Computed values

[r2SCAN] monoclinic BaIrPtS4O2 (#5): mean distance from O to its 2 nearest neighbours = 2.017 Å, mean distance from S to its 2 nearest neighbours = 2.336 Å
[r2SCAN] monoclinic Mg4La4N4S3O (#8): mean distance from O to its 2 nearest neighbours = 2.109 Å, mean distance from S to its 2 nearest neighbours = 2.414 Å
[HSE06] orthorhombic Al6SO2Se6 (#44): mean distance from O to its 2 nearest neighbours = 1.694 Å
[HSE06] monoclinic KRbSn2SO2 (#12): mean distance from O to its 2 nearest neighbours = 2.042 Å, mean distance from S to its 2 nearest neighbours = 2.584 Å